Relaxed structures from a DFT study of interstitial N at the threading mixed (a+c) dislocation in AlN (P63mc)

They can include metastable forms and reference structures, such as a clean host or a free molecule. Learned potentials proposed many of the starting structures, and made any amorphous part.

The defect in the dipole's cell (Al336N337, charge +2, net moment 1 μB), relaxed in r2SCAN:
673
Lattice="18.421 -18.8895 1.8583 18.7425 18.8895 -2.6399 0 0 9.9566" pbc="T T T"
N 22.894 11.665 -1.553
N 13.561 11.779 -1.623
Al 27.473 7.264 -1.434
N 16.72 11.734 -1.439
N 19.836 11.699 -1.418
Al 25.931 9.875 -1.286
N 21.557 14.383 -1.278
N 15.321 14.483 -1.299
N 18.474 14.417 -1.227
Al 26.058 4.594 -1.07
Al 24.428 7.224 -1.097
Al 13.511 9.917 -1.101
Al 15.116 7.192 -0.979
Al 22.874 9.884 -1.008
Al 24.459 12.535 -1.029
N 20.382 17.102 -0.968
Al 23.026 4.535 -0.857
Al 18.262 7.211 -0.877
Al 21.364 7.21 -0.916
Al 16.667 9.909 -0.915
Al 19.791 9.897 -0.885
Al 15.166 12.637 -0.876
N 17.301 17.146 -0.948
Al 27.923 2.023 -0.772
Al 16.833 4.513 -0.792
Al 19.953 4.524 -0.773
Al 18.314 12.597 -0.773
Al 21.41 12.577 -0.82
Al 31.369 1.195 -0.651
Al 24.836 1.875 -0.695
Al 34.483 0.971 -0.638
Al 18.674 1.824 -0.581
Al 21.759 1.832 -0.613
Al 16.97 15.328 -0.572
Al 20.075 15.288 -0.566
N 31.919 4.744 -0.352
Al 18.899 18.008 -0.264
Al 9.435 0.455 -0.069
Al 33.41 3.7 -0.113
N 7.091 4.421 -0.005
Al 6.545 0.784 0.057
Al 3.487 0.872 0.065
Al 27.223 -6.241 0.201
N 30.455 -4.279 0.161
Al 13.178 -3.676 0.224
Al 28.842 -3.251 0.297
N 28.934 4.727 0.275
N 8.835 7.107 0.324
Al 5.424 3.541 0.393
N 27.415 7.29 0.447
N 10.373 4.274 0.493
N 10.413 9.92 0.51
Al 30.383 -6.163 0.645
N 8.715 -4.655 0.62
Al 8.615 3.433 0.61
Al 30.547 4.115 0.618
N 25.887 9.904 0.599
Al 11.766 -6.361 0.693
Al 7.191 6.208 0.714
N 11.965 7.116 0.682
N 7.17 -7.262 0.777
N 26.04 4.582 0.809
N 24.404 7.227 0.789
N 13.529 9.927 0.814
N 32.651 -1.62 0.938
Al 28.993 6.479 0.858
N 15.129 7.185 0.933
N 22.845 9.9 0.884
N 24.405 12.575 0.859
Al 10.253 -9.003 0.955
Al 10.27 -3.86 0.983
N 13.677 4.412 0.975
N 23.036 4.522 1.035
N 18.269 7.208 1.026
N 21.36 7.209 0.979
Al 27.46 9.045 1.023
N 16.668 9.918 0.991
N 19.778 9.909 1.013
N 15.165 12.655 1.032
Al 32.235 -3.434 1.141
N 29.654 -1.302 1.051
N 28.031 1.987 1.123
N 16.854 4.494 1.115
N 19.971 4.51 1.127
Al 10.359 6.12 1.064
N 18.289 12.621 1.129
N 21.37 12.605 1.075
Al 8.742 -6.4 1.188
N 5.817 -4.565 1.159
N 24.881 1.85 1.2
Al 11.942 8.958 1.239
N 34.485 1.007 1.262
N 31.344 1.231 1.258
N 12.498 1.614 1.332
N 15.604 1.765 1.315
N 18.7 1.805 1.32
N 21.791 1.813 1.287
Al 27.603 3.788 1.348
Al 25.969 6.375 1.286
N 20.015 15.325 1.333
N 16.913 15.353 1.331
N 26.66 -0.793 1.423
Al 13.557 6.251 1.438
Al 24.403 9.003 1.358
Al 13.554 11.739 1.423
N 7.788 -1.959 1.494
N 20.518 -0.898 1.524
N 23.596 -0.878 1.501
Al 12.157 3.439 1.549
Al 22.921 6.321 1.533
Al 15.092 9.002 1.491
Al 22.91 11.664 1.537
N 4.718 -1.827 1.605
N 11.316 -1.325 1.629
N 14.351 -0.991 1.63
N 17.436 -0.914 1.564
Al 34.253 -0.822 1.622
Al 24.601 3.659 1.619
Al 16.718 6.308 1.609
Al 19.838 6.315 1.635
Al 18.231 9.007 1.597
Al 21.333 8.997 1.553
Al 16.715 11.711 1.631
N 18.838 18.05 1.634
N 22.314 -14.383 1.714
N 19.195 -14.338 1.723
Al 7.379 -3.74 1.721
N 19.241 -3.606 1.748
N 22.334 -3.603 1.725
Al 31.209 -0.637 1.718
Al 15.319 3.581 1.723
Al 21.542 3.623 1.743
Al 19.837 11.688 1.662
Al 15.301 14.435 1.744
N 25.447 -3.568 1.769
N 9.408 0.491 1.793
Al 26.496 1.056 1.83
Al 18.447 3.616 1.775
N 33.355 3.732 1.755
Al 18.456 14.391 1.844
Al 21.544 14.363 1.805
Al 18.831 -17.98 1.949
N 16.143 -14.275 1.872
N 20.927 -11.682 1.872
N 24.075 -11.732 1.94
N 22.55 -9.012 1.94
N 20.943 -6.309 1.875
N 24.072 -6.307 1.929
N 16.174 -3.629 1.856
N 6.553 0.826 1.947
Al 23.37 0.943 1.92
N 17.831 -11.643 1.96
N 19.43 -8.987 1.953
N 17.846 -6.302 1.953
Al 4.392 -3.636 1.98
Al 14.123 0.836 2.01
N 3.502 0.902 1.964
Al 17.192 0.901 1.988
Al 20.276 0.916 1.967
Al 33.013 1.933 2.004
N 16.347 -8.97 2.114
N 25.691 -9.033 2.074
N 27.21 -6.319 2.104
N 13.152 -3.752 2.09
Al 28.224 -1.515 2.13
Al 29.753 1.932 2.05
Al 17.273 17.115 2.123
Al 20.356 17.076 2.107
Al 20.724 -15.295 2.214
N 14.782 -11.584 2.216
N 14.781 -6.334 2.171
Al 19.008 -1.795 2.202
Al 22.084 -1.784 2.171
Al 25.168 -1.729 2.154
Al 11.168 0.526 2.178
Al 17.657 -15.261 2.288
Al 15.942 -1.82 2.277
Al 9.483 -1.485 2.332
Al 6.338 -1.011 2.279
Al 3.237 -0.919 2.339
N 5.445 3.58 2.301
Al 19.37 -12.579 2.445
Al 22.468 -12.616 2.428
N 13.27 -8.961 2.428
Al 17.736 -4.5 2.446
Al 20.801 -4.499 2.372
Al 23.894 -4.481 2.397
N 28.624 -3.553 2.376
Al 12.896 -1.963 2.389
N 30.39 3.708 2.37
Al 20.98 -9.899 2.511
Al 19.403 -7.195 2.519
Al 22.501 -7.207 2.498
Al 26.944 -4.53 2.468
N 8.631 3.445 2.502
Al 16.318 -12.534 2.621
N 11.729 -11.576 2.642
Al 17.9 -9.875 2.607
Al 24.097 -9.935 2.567
Al 25.627 -7.225 2.622
N 11.715 -6.333 2.572
N 30.428 -6.162 2.578
Al 14.716 -4.544 2.643
N 7.221 6.234 2.624
Al 16.346 -7.193 2.68
Al 8.187 1.597 2.655
Al 5.104 1.748 2.66
Al 2.02 1.803 2.661
N 28.959 6.378 2.737
Al 27.241 -9.953 2.779
N 10.203 -8.98 2.837
N 10.141 -3.649 2.756
Al 31.975 4.58 2.775
Al 14.847 -9.833 2.859
Al 28.798 -7.139 2.924
N 27.423 8.998 2.904
Al 13.321 -12.421 3.006
Al 13.297 -7.194 2.994
N 10.414 6.131 2.986
N 8.686 -6.349 3.068
Al 11.7 -4.543 3.089
N 32.161 -3.477 3.051
Al 7.094 4.379 3.057
Al 11.789 -9.825 3.242
Al 30.516 -4.379 3.177
N 27.529 3.698 3.22
N 25.928 6.329 3.172
N 11.97 8.969 3.157
N 24.371 8.98 3.246
N 13.581 6.246 3.349
N 13.572 11.765 3.343
Al 10.261 -7.229 3.434
N 12.137 3.453 3.441
Al 29.072 4.663 3.43
N 22.886 6.295 3.426
Al 8.803 7.089 3.385
N 15.106 9.008 3.401
N 21.315 8.989 3.448
N 22.894 11.666 3.426
N 34.192 -0.782 3.517
N 24.543 3.623 3.509
N 16.714 6.298 3.514
N 19.817 6.298 3.534
Al 27.477 7.262 3.548
N 18.227 9.009 3.499
N 16.723 11.733 3.539
N 7.277 -3.654 3.586
N 31.217 -0.584 3.606
N 15.297 3.564 3.63
N 21.499 3.59 3.641
Al 10.414 4.295 3.577
Al 10.373 9.907 3.564
N 19.837 11.699 3.56
Al 8.833 -4.611 3.739
N 26.393 1.032 3.728
N 18.415 3.591 3.679
Al 11.944 7.118 3.742
Al 25.933 9.874 3.693
N 18.48 14.417 3.748
N 21.558 14.383 3.7
N 15.335 14.486 3.662
N 18.841 -17.95 3.849
N 23.314 0.902 3.822
N 29.567 1.401 3.815
Al 7.215 -7.237 3.876
N 4.319 -3.589 3.871
N 14.096 0.802 3.905
N 17.157 0.868 3.888
N 20.232 0.881 3.868
N 33.008 2.022 3.89
Al 26.058 4.605 3.91
Al 24.428 7.227 3.882
Al 13.518 9.904 3.878
Al 24.46 12.535 3.95
Al 32.6 -1.676 3.987
N 28.106 -1.407 3.958
Al 13.651 4.45 4.036
Al 15.117 7.189 4
Al 22.874 9.884 3.971
N 20.381 17.103 4.009
N 17.295 17.151 4.027
N 20.736 -15.267 4.117
N 18.966 -1.831 4.102
N 22.04 -1.822 4.073
N 25.119 -1.767 4.061
N 11.148 0.558 4.053
Al 23.022 4.542 4.122
Al 18.262 7.211 4.101
Al 21.363 7.212 4.063
Al 16.669 9.908 4.063
Al 19.792 9.897 4.093
Al 15.176 12.638 4.102
N 17.649 -15.236 4.184
Al 28.202 -3.213 4.21
N 15.9 -1.861 4.173
N 9.425 -1.379 4.235
N 6.276 -0.955 4.181
N 3.174 -0.872 4.239
Al 27.871 2.065 4.192
Al 16.832 4.512 4.186
Al 19.951 4.525 4.206
Al 18.317 12.598 4.204
Al 21.411 12.577 4.158
N 19.363 -12.562 4.342
N 22.481 -12.588 4.332
Al 5.83 -4.585 4.258
N 17.691 -4.533 4.34
N 20.765 -4.525 4.274
N 23.858 -4.503 4.308
N 12.876 -2.019 4.268
Al 34.485 0.97 4.334
Al 31.438 1.192 4.331
Al 24.81 1.901 4.28
N 20.976 -9.891 4.411
N 19.378 -7.207 4.416
N 22.497 -7.213 4.402
N 26.879 -4.455 4.38
Al 29.537 -0.414 4.43
Al 12.498 1.678 4.403
Al 15.584 1.794 4.39
Al 18.67 1.824 4.397
Al 21.749 1.835 4.366
Al 16.99 15.33 4.408
Al 20.08 15.288 4.412
N 16.284 -12.529 4.509
N 17.873 -9.876 4.5
N 24.116 -9.917 4.476
N 25.658 -7.2 4.537
N 14.654 -4.584 4.527
N 8.135 1.664 4.546
Al 17.359 -17.047 4.572
N 16.299 -7.217 4.57
Al 7.734 -2.034 4.594
Al 17.411 -0.89 4.643
Al 20.48 -0.878 4.604
Al 23.537 -0.851 4.578
Al 26.52 -0.663 4.553
N 1.969 1.847 4.561
N 5.059 1.797 4.559
N 31.834 4.642 4.632
N 14.795 -9.869 4.746
N 27.274 -9.943 4.696
Al 4.688 -1.859 4.683
Al 11.287 -1.206 4.725
Al 14.333 -0.95 4.707
Al 18.903 18.012 4.714
Al 19.233 -14.373 4.805
Al 22.337 -14.413 4.789
Al 19.214 -3.591 4.83
Al 22.28 -3.585 4.81
N 13.237 -12.529 4.885
Al 20.939 -11.697 4.95
N 13.238 -7.231 4.878
N 28.833 -7.094 4.85
Al 16.166 -3.604 4.942
Al 25.337 -3.532 4.878
Al 9.434 0.456 4.909
Al 33.396 3.682 4.873
Al 16.191 -14.33 4.958
Al 17.859 -11.664 5.046
Al 24.07 -11.745 5.01
Al 19.435 -8.989 5.034
Al 22.539 -9.014 5.015
Al 17.844 -6.294 5.037
Al 20.924 -6.301 4.952
Al 24.033 -6.296 4.993
N 11.616 -4.626 4.958
Al 6.544 0.785 5.036
Al 3.486 0.873 5.044
N 7.09 4.423 4.973
N 11.741 -9.871 5.122
Al 25.67 -9.024 5.148
Al 16.366 -8.978 5.206
Al 27.16 -6.21 5.195
Al 13.175 -3.677 5.203
Al 14.818 -11.636 5.32
N 10.204 -7.269 5.313
Al 14.798 -6.315 5.267
N 30.549 -4.306 5.255
N 28.972 4.65 5.287
N 8.835 7.113 5.303
Al 5.423 3.543 5.372
N 27.431 7.264 5.424
Al 13.311 -8.975 5.524
N 10.371 4.276 5.471
N 10.413 9.933 5.479
N 8.715 -4.655 5.599
N 29.324 -3.724 5.638
Al 8.615 3.435 5.589
N 25.893 9.894 5.577
Al 11.788 -11.609 5.741
Al 11.766 -6.362 5.672
Al 30.406 -6.261 5.675
Al 30.53 3.872 5.705
Al 7.192 6.212 5.693
N 11.964 7.12 5.659
N 7.17 -7.262 5.756
N 26.049 4.568 5.791
Al 29.008 6.424 5.838
N 24.41 7.221 5.769
N 13.534 9.928 5.792
N 24.409 12.571 5.836
Al 10.255 -9.005 5.936
N 32.63 -1.603 5.895
N 15.13 7.185 5.912
N 22.848 9.897 5.862
Al 10.269 -3.861 5.963
N 13.676 4.412 5.953
N 23.039 4.518 6.014
Al 10.359 6.122 6.042
N 18.27 7.207 6.004
N 21.362 7.207 5.958
Al 27.467 9.026 5.998
N 16.67 9.916 5.969
N 19.78 9.907 5.992
N 15.174 12.657 6.009
N 5.817 -4.565 6.138
N 27.938 1.958 6.068
N 16.854 4.493 6.093
N 19.971 4.509 6.105
N 18.294 12.62 6.106
N 21.373 12.604 6.054
Al 8.743 -6.401 6.167
Al 32.348 -3.41 6.204
N 34.477 1.033 6.244
N 31.425 1.36 6.208
N 24.867 1.839 6.183
Al 11.943 8.961 6.218
N 29.555 -0.535 6.27
N 12.499 1.614 6.31
N 15.604 1.764 6.294
N 18.699 1.804 6.299
N 21.786 1.81 6.266
Al 27.604 3.751 6.35
Al 25.976 6.362 6.266
Al 24.407 8.998 6.336
N 20.023 15.324 6.312
N 16.937 15.354 6.312
N 26.635 -0.803 6.424
Al 13.557 6.252 6.417
Al 13.565 11.736 6.422
N 17.309 -17.003 6.47
N 7.788 -1.959 6.473
N 17.436 -0.915 6.543
N 20.52 -0.9 6.505
N 23.597 -0.887 6.478
Al 12.158 3.438 6.528
Al 22.923 6.318 6.512
Al 15.094 9.002 6.472
Al 21.335 8.995 6.531
Al 22.913 11.661 6.515
N 4.718 -1.827 6.583
N 11.316 -1.327 6.607
N 14.35 -0.993 6.609
Al 34.268 -0.799 6.601
Al 24.602 3.652 6.603
Al 16.719 6.308 6.588
Al 19.84 6.314 6.613
Al 18.232 9.006 6.576
Al 16.72 11.708 6.61
Al 19.84 11.686 6.64
N 18.853 18.052 6.611
N 22.313 -14.381 6.693
N 19.189 -14.339 6.701
Al 7.38 -3.74 6.699
N 19.247 -3.609 6.729
N 22.356 -3.605 6.716
Al 31.319 -0.529 6.712
Al 15.319 3.581 6.702
Al 21.542 3.621 6.722
N 33.367 3.775 6.745
N 16.122 -14.285 6.846
N 16.175 -3.631 6.835
N 25.526 -3.566 6.797
N 9.408 0.49 6.772
Al 26.465 1.038 6.85
Al 18.448 3.615 6.754
Al 15.34 14.429 6.753
Al 18.47 14.388 6.827
Al 21.55 14.361 6.785
Al 18.83 -17.98 6.927
N 20.925 -11.681 6.85
N 24.078 -11.724 6.92
N 17.822 -11.649 6.938
N 19.428 -8.989 6.931
N 22.552 -9.008 6.919
N 17.844 -6.306 6.932
N 20.945 -6.31 6.853
N 24.078 -6.301 6.899
N 6.553 0.826 6.925
N 3.502 0.903 6.942
Al 20.274 0.914 6.947
Al 23.362 0.935 6.902
Al 29.581 1.388 6.876
Al 4.393 -3.636 6.958
N 28.984 -3.541 6.971
Al 28.262 -1.581 7.037
Al 14.124 0.835 6.989
Al 17.192 0.9 6.968
Al 33.025 1.994 7.03
N 16.338 -8.981 7.094
N 25.704 -9.004 7.059
N 27.246 -6.207 7.117
N 13.152 -3.755 7.069
Al 17.297 17.117 7.107
Al 20.366 17.076 7.087
Al 20.721 -15.293 7.192
N 14.754 -11.618 7.201
N 14.778 -6.339 7.15
Al 19.01 -1.797 7.183
Al 22.09 -1.786 7.158
Al 25.176 -1.733 7.163
Al 11.168 0.526 7.156
Al 17.649 -15.262 7.264
Al 15.943 -1.821 7.256
Al 9.483 -1.484 7.31
Al 6.338 -1.011 7.257
Al 3.238 -0.919 7.316
N 5.446 3.58 7.279
Al 19.366 -12.579 7.423
Al 22.469 -12.611 7.407
N 13.265 -8.971 7.407
Al 17.739 -4.503 7.425
Al 20.814 -4.5 7.354
Al 23.945 -4.484 7.388
Al 12.896 -1.965 7.367
Al 20.981 -9.897 7.489
Al 24.105 -9.92 7.546
Al 19.405 -7.195 7.497
Al 22.51 -7.201 7.476
N 8.631 3.445 7.48
N 30.404 3.713 7.48
Al 16.309 -12.542 7.601
N 11.72 -11.596 7.616
Al 17.897 -9.878 7.585
Al 25.652 -7.177 7.595
N 11.715 -6.337 7.551
N 30.448 -6.167 7.572
Al 14.717 -4.547 7.621
Al 27.161 -4.393 7.6
Al 8.187 1.597 7.633
Al 5.104 1.748 7.638
Al 2.021 1.805 7.64
N 7.223 6.235 7.602
Al 16.343 -7.2 7.658
N 10.142 -3.652 7.735
N 28.95 6.388 7.713
Al 14.835 -9.854 7.836
Al 27.246 -9.944 7.759
N 10.205 -8.989 7.816
Al 31.961 4.628 7.751
Al 28.816 -7.132 7.918
N 27.42 8.999 7.88
Al 13.283 -12.489 7.981
Al 13.295 -7.201 7.972
N 8.687 -6.353 8.046
Al 7.095 4.379 8.035
N 10.416 6.13 7.964
Al 11.701 -4.546 8.068
N 32.25 -3.451 8.062
N 11.976 8.961 8.134
Al 11.787 -9.844 8.222
Al 30.6 -4.371 8.234
N 27.52 3.662 8.217
N 25.929 6.321 8.152
N 24.371 8.978 8.225
N 13.583 6.244 8.327
Al 10.262 -7.237 8.412
N 12.138 3.453 8.42
Al 29.054 4.655 8.371
N 22.888 6.291 8.405
Al 8.805 7.088 8.363
N 15.102 9.013 8.381
N 21.315 8.988 8.426
N 34.233 -0.771 8.49
N 24.547 3.606 8.491
N 16.713 6.299 8.492
N 19.817 6.297 8.512
N 18.226 9.009 8.478
Al 10.386 9.901 8.549
N 7.279 -3.656 8.564
N 31.322 -0.568 8.562
N 15.298 3.563 8.608
N 21.501 3.588 8.62
Al 10.415 4.295 8.555
Al 8.834 -4.615 8.717
N 26.434 0.98 8.746
N 18.417 3.591 8.657
Al 11.947 7.116 8.72
N 18.84 -17.947 8.828
N 4.322 -3.591 8.849
N 20.238 0.88 8.847
N 23.326 0.895 8.802
N 29.527 1.253 8.753
Al 7.218 -7.244 8.853
N 28.179 -1.711 8.868
N 14.098 0.802 8.884
N 17.16 0.868 8.866
N 32.986 2.033 8.919
Al 32.664 -1.665 8.995
N 11.149 0.558 9.031
Al 13.653 4.449 9.015
N 20.737 -15.265 9.094
N 18.975 -1.831 9.081
N 22.06 -1.821 9.056
N 25.144 -1.776 9.054
N 17.652 -15.227 9.16
Al 5.833 -4.588 9.236
N 12.878 -2.019 9.246
N 15.904 -1.86 9.152
N 9.427 -1.38 9.213
N 6.279 -0.956 9.159
N 3.18 -0.873 9.216
N 19.367 -12.558 9.319
N 22.483 -12.586 9.309
N 17.701 -4.53 9.318
N 20.794 -4.521 9.252
N 23.945 -4.503 9.287
Al 29.584 -0.608 9.288
N 20.981 -9.886 9.389
N 19.386 -7.202 9.394
N 22.513 -7.204 9.382
Al 12.499 1.677 9.381
Al 15.586 1.794 9.368
N 16.293 -12.515 9.488
N 17.878 -9.869 9.478
N 24.123 -9.91 9.453
N 16.304 -7.211 9.547
N 25.683 -7.178 9.505
N 14.658 -4.582 9.505
N 27.238 -4.363 9.531
Al 26.647 -0.782 9.479
N 8.136 1.663 9.524
N 1.971 1.847 9.539
N 5.06 1.796 9.537
Al 17.361 -17.038 9.551
Al 7.737 -2.036 9.572
Al 17.417 -0.89 9.62
Al 20.492 -0.88 9.582
Al 23.568 -0.856 9.56
N 14.8 -9.854 9.721
N 27.281 -9.944 9.675
Al 4.692 -1.86 9.661
Al 11.289 -1.206 9.703
Al 14.336 -0.95 9.685
Al 19.236 -14.369 9.783
Al 22.338 -14.411 9.766
N 28.859 -7.134 9.825
Al 19.229 -3.59 9.805
Al 22.325 -3.587 9.778
Al 25.471 -3.53 9.828
Al 16.204 -14.309 9.943
N 13.244 -12.492 9.856
Al 20.943 -11.694 9.928
N 13.24 -7.227 9.856
Al 20.934 -6.298 9.93
N 11.618 -4.625 9.936
Al 16.173 -3.603 9.919
Al 17.867 -11.656 10.024
Al 24.072 -11.742 9.987
Al 19.44 -8.985 10.012
Al 22.545 -9.009 9.992
Al 17.85 -6.29 10.014
Al 24.057 -6.293 9.976
N 11.74 -9.866 10.103
Al 25.679 -9.019 10.119
Al 16.371 -8.97 10.182
Al 14.801 -6.313 10.243
Al 14.823 -11.618 10.287
N 10.204 -7.267 10.291
Al 13.312 -8.972 10.5
Al 11.784 -11.605 10.714
N 17.308 -16.999 11.449
